First-principles data

formula; space group; case; method; average surface formation energy [J/m²]; mean direction-averaged surface stress (tensile positive) [N/m]
MgHg₂Te₃; #9; (110) slab, outermost layer Te, subsurface Hg and Te and, on the other side, outermost layer Hg, subsurface Te and Hg; r2SCAN+rVV10; 0.40; 0.0
Cu7Si; Fm-3m; (110) surface, ending in 2 Cu (out of Cu3Si) over 4 Cu and, on the other side, ending in CuSi (out of Cu3Si) over 4 Cu; r2SCAN meta-GGA; 1.71; 2.0